r2SCAN+rVV10 run on unsupported 6-cation-layer ZrO2 (010) slab cleaved from the antipolar Pbca phase, indexed on a 10.1 × 5.3 × 5.1 Å cell, with 5 H2O taken up on each face per 51 Å² cell (remark: not checked against measurements) finished: mean bond length of surface oxygen with 3 cation neighbours = 2.12 Å, average Bader charge of 3-fold coordinated surface O = -1.33 e, average M–OH bond length for surface OH coordinated to 1 cation = 2.08 Å, average net charge from Bader analysis of surface OH coordinated to 1 metal center = -0.69 e, mean d(M–OH) for surface OH bonded to 2 cations = 2.17 Å, mean net Bader charge of OH bridging 2 cations at the surface = -0.68 e
r2SCAN+rVV10 run on slab model of the tetragonal HfO2 (100) surface (P42/nmc, free-standing, 8 cation layers), indexed on a 3.6 × 3.6 × 5.2 Å cell, with 5 H2O taken up on each face per 37 Å² cell (remark: not checked against measurements; it may have no barrier to the lower form; only metastable) finished: mean bond length of surface oxygen with 3 cation neighbours = 2.08 Å, average Bader charge of 3-fold coordinated surface O = -1.31 e, average M–OH bond length for surface OH coordinated to 1 cation = 2.02 Å, average net charge from Bader analysis of surface OH coordinated to 1 metal center = -0.67 e, mean d(M–OH) for surface OH bonded to 3 cations = 2.30 Å, mean net Bader charge of OH bridging 3 cations at the surface = -0.70 e
r2SCAN+rVV10 run on slab model of the tetragonal Hf0.5Zr0.5O2 (112) surface (P42/nmc, free-standing, 8 cation layers), indexed on a 3.6 × 3.6 × 5.2 Å cell, Hf and Zr in alternate planes, with 4 H2O taken up on each face per 37 Å² cell (remark: not checked against measurements; it may have no barrier to the lower form; only metastable) finished: mean bond length of surface oxygen with 3 cation neighbours = 2.09 Å, average Bader charge of 3-fold coordinated surface O = -1.29 e, average M–OH bond length for surface OH coordinated to 1 cation = 2.17 Å, average net charge from Bader analysis of surface OH coordinated to 1 metal center = -0.69 e, mean d(M–OH) for surface OH bonded to 3 cations = 2.36 Å, mean net Bader charge of OH bridging 3 cations at the surface = -0.71 e
r2SCAN+rVV10 run on substrate-free alpha-Al2O3 film (R-3c corundum) with (11-20) orientation and 6 layers of cations, indexed on a 4.8 × 4.8 × 13.0 Å cell, with 2 × (O replaced by 2 F) on each face per 36 Å² cell (remark: not checked against measurements) finished: mean bond length of surface oxygen with 3 cation neighbours = 1.82 Å, average Bader charge of 3-fold coordinated surface O = -1.63 e, mean bond length of surface oxygen with 4 cation neighbours = 1.92 Å, average Bader charge of 4-fold coordinated surface O = -1.67 e
r2SCAN+rVV10 run on β-Ga2O3 film (C2/m phase, (-201) orientation, free-standing, 6 cation layers), indexed on a 12.2 × 3.0 × 5.8 Å cell, 2×1 cell, with 1 H2O taken up on each face per 45 Å² cell (remark: not checked against measurements) finished: mean bond length of surface oxygen with 3 cation neighbours = 1.89 Å, average Bader charge of 3-fold coordinated surface O = -1.28 e, average M–OH bond length for surface OH coordinated to 1 cation = 1.79 Å, average net charge from Bader analysis of surface OH coordinated to 1 metal center = -0.64 e, mean d(M–OH) for surface OH bonded to 3 cations = 2.07 Å, mean net Bader charge of OH bridging 3 cations at the surface = -0.64 e
r2SCAN+rVV10 run on free-standing (0001) film of 4 cation layers cut from hexagonal (P-3m1) La2O3, indexed on a 3.9 × 3.9 × 6.1 Å cell, in-plane lattice relaxed, with areas as cut, bare (remark: not checked against measurements) finished: mean bond length of surface oxygen with 3 cation neighbours = 2.32 Å, average Bader charge of 3-fold coordinated surface O = -1.36 e
r2SCAN+rVV10 run on free-standing (100) film of 3 cation layers cut from body-centred tetragonal (P42/mnm) ZnO, indexed on a 5.5 × 5.5 × 3.3 Å cell, bare (remark: not checked against measurements) finished: mean bond length of surface oxygen with 3 cation neighbours = 1.87 Å, average Bader charge of 3-fold coordinated surface O = -1.24 e, mean bond length of surface oxygen with 4 cation neighbours = 1.96 Å, average Bader charge of 4-fold coordinated surface O = -1.26 e